Simulation summary

* Ag₂Cr₂O₇ (P1̄): DFT (r2SCAN) electron density-of-states effective mass 9.0 m_e, effective density of states in the conduction band at 300 K 6.7e+20 cm^-3, energy of the next conduction band above the lowest one 0.02 eV, effective hole mass 3.3 m_e, density of states effective mass of holes 5.0 m_e, valence-band effective DOS at 300 K 2.8e+20 cm^-3